Task: estimate the RPBE//r²SCAN+rVV10 result for the etch step (*O)3SiCl + HF(g) + H2O(g) → (*O)3SiF + HCl(g) + H2O(g) (HF replacing Cl, with H2O as the proton's relay) on α-cristobalite SiO₂ cut along the (101) plane and hydroxylated to 4.9 Q³ Si–OH groups per nm² (simulation box with 1.63 nm² in-plane area) (remark: r2SCAN+rVV10 missed its lab check on barriers).
Answer: activation barrier relative to the adsorbed reactants 1.49 eV, ΔE_TS vs. isolated reactants 0.74 eV and max(E_later − E_earlier) over all pairs of states on the reaction pathway, desorption included 1.49 eV

Task: estimate the RPBE//r²SCAN+rVV10 result for the etch step (*N)2(*NH)Si(OH) + HF(g) → (*N)(*NH)SiF(OH) + *NH (HF breaking the Si-N back bond (to *N), with a neighbouring group of the surface as the proton's relay) on β-Si₃N₄(0001) (OH: 6.0 nm⁻², NH: 6.0 nm⁻²) (simulation box with 1.50 nm² in-plane area) (remark: r2SCAN+rVV10 missed its lab check on barriers; the surface is metastable, as it has a lower form).
Answer: activation barrier relative to the adsorbed reactants 1.49 eV, ΔE_TS vs. isolated reactants 1.22 eV, activation barrier in the backward direction from an intermediate 0.79 eV and ΔE‡_overall (maximum of E_j − E_i with state j after state i) 1.49 eV

Task: estimate the rev-vdW-DF2//r²SCAN+rVV10 result for the reaction SiH3Me → SiH2Me* + H* (opening one of the surface's Si-Si bonds; SiH3Me = methylsilane) on Si(100)-(2×1):Cl with one Cl per dimer atom (1.18 nm² of surface per supercell) (remark: r2SCAN+rVV10 missed its lab check on barriers; a higher saddle may lie on the way).
Answer: activation energy from the adsorbed state 2.06 eV and saddle-point energy relative to the isolated reactants 1.88 eV

Task: estimate the HSE06-D3(BJ)//r²SCAN+rVV10 result for the reaction SiH4(g) → SiH3* + H* (dissociative adsorption) at two neighbouring atoms of a step's edge (bare Si and bare Si) on stepped 4H-SiC(0001̄) surface with bilayer steps, H-terminated except at the reaction site (slab model with a 2.62 nm² lateral cell) (remark: r2SCAN+rVV10 missed its lab check on barriers; a barrierless path may exist; a spin crossing wasn't calculated; a structure isn't fully relaxed; its electronic state is in doubt).
Answer: activation barrier relative to the adsorbed state 0.00 eV, energy of the transition state above the separated reactants -0.37 eV and overall barrier height, largest energy difference between any state and a later, higher one 0.00 eV

Task: estimate the HSE06-D3(BJ)//r²SCAN+rVV10 result for the reaction SiCl2* → SiCl* + Cl* (decomposition of an adsorbed fragment; the group's Cl moves to a surface Ge atom that is two bonds from its site) bridging the two atoms of one dimer (Ge and Ge) on otherwise unpassivated Si(001)-(2×1) with Ge in the topmost layer (slab model with a 2.36 nm² lateral cell) (remark: r2SCAN+rVV10 missed its lab check on barriers).
Answer: reaction barrier 0.93 eV and backward reaction barrier 0.47 eV

Task: estimate the ωB97M-V//r²SCAN+rVV10 result for the reaction C6H5O* + H* → phenol at a full inhibitor layer of phenol (bound by phenol + OH* → C6H5O* + H2O; 3.6 per nm²) on a-Al₂O₃ slab with 7.2 surface OH per nm² (1.11 nm² of surface per supercell) (remark: r2SCAN+rVV10 missed its lab check on layers' densities and losses; one patch of a glass that a learned potential made; the slab has a lower form).
Answer: activation energy barrier 0.58 eV, reaction energy with products adsorbed 0.31 eV, reaction energy with products at infinite separation 1.29 eV and product desorption energy 0.98 eV